## amorphous SiO2 with a surface OH density of 4.1 nm⁻², band of the twist of CH2 bonded to C and N (mixed with the wag of CH2 bonded to C and N; one mode per cell) at the reacting site after the step (O)2Hf(NEtMe)2* + H2O → (O)2Hf(NEtMe)(OH)* + HNEtMe (earlier: Hf(NEtMe)4 binds at O-H and loses NEtMe as HNEtMe, then the grafted group loses NEtMe as HNEtMe to another O-H), 1.5 nm² cell
rev-vdW-DF2 results
remark: not checked against measurements; one small patch, and a learned potential made the glass; the product may have lower forms
IR intensity per cell with the field normal to the surface: 2.4 km/mol